Calculated properties

## amorphous SiO2 with 4.1 OH per nm², reaction O-H* + HfCl4 → O-HfCl3* + HCl at a full inhibitor layer of butyltrihydroxysilane (bound by Si(nBu)(OH)3 + H* → SiC4H11O2* + H2O; 2.8 per nm²), 1.45 nm² cell
HSE06-D3(BJ)//r2SCAN+rVV10 results
remark: not checked against measurements; one patch of a glass that a learned potential made; the slab has a lower form
energy of the transition state with respect to the separated reactants: -0.41 eV
surface reaction barrier starting from the adsorbed state: 1.19 eV
shift of the transition-state energy by the inhibitor, inhibited less uninhibited surface, each at its best site: 0.32 eV
ΔEr for forming the adsorbed products from the non-interacting reactants: -0.55 eV
net reaction energy with reactants and products at infinite separation: -0.34 eV

## non-crystalline Si3N4 with 4.3 surface NH2 and 4.3 surface NH per square nanometer, reaction N-H* + HfCp2Cl2 → N-Hf(C5H5)2Cl* + HCl (HfCp2Cl2 = dichlorobis(cyclopentadienyl)hafnium) at a full inhibitor layer of acetic acid (bound by AcOH + NH2* → C2H3O2* + NH3; 4.3 per nm²), less one molecule per cell,, 1.16 nm² supercell
r2SCAN+rVV10 results
remark: not checked against measurements; its edge-sharing tetrahedra may be unusually reactive; one patch of a glass that a learned potential made; the slab has a lower form
energy of the transition state with respect to the separated reactants: 2.00 eV
surface reaction barrier starting from the adsorbed state: 3.05 eV
shift of the transition-state energy by the inhibitor, inhibited less uninhibited surface, each at its best site: 2.01 eV
net reaction energy with reactants and products at infinite separation: 0.94 eV

## clean ruthenium (0001) surface, reaction Hf(NMe2)4 → Hf(NMe2)3* + NMe2* (Hf(NMe2)4 = tetrakis(dimethylamido)hafnium) at a full inhibitor layer of butanoic acid (bound by nPrCOOH → C4H7O2* + ½ H2; 6.3 per nm²), less one molecule per cell,, 1.57 nm² supercell
optB88-vdW//r2SCAN+rVV10 results
remark: not checked against measurements; from a constrained structure, not a true saddle
energy of the transition state with respect to the separated reactants: 4.04 eV
surface reaction barrier starting from the adsorbed state: 4.81 eV
shift of the transition-state energy by the inhibitor, inhibited less uninhibited surface, each at its best site: 6.60 eV

## amorphous Al2O3 with 7.2 OH per nm², reaction O-[C3H9Si]* + HfCl4 → O-HfCl3* + [C3H9Si]Cl at a full inhibitor layer of (dimethylamino)trimethylsilane (bound by SiMe3(NMe2) + H* → SiC3H9* + C2H7N; 2.7 per nm²), less one molecule per cell,, 1.11 nm² cell
HSE06-D3(BJ)//r2SCAN+rVV10 results
remark: not checked against measurements; one patch of a glass that a learned potential made; the slab has a lower form
energy of the transition state with respect to the separated reactants: -0.15 eV
surface reaction barrier starting from the adsorbed state: 1.85 eV
ΔEr for forming the adsorbed products from the non-interacting reactants: -1.54 eV
net reaction energy with reactants and products at infinite separation: -0.60 eV